First-principles data

At the DFT-r2SCAN level, zinc diffusing interstitially in Ta [Im-3m, no. 229] (remark: not checked against measurements) shows a highest saddle-point energy along the Zn diffusion path relative to bulk Zn of 3.96 eV.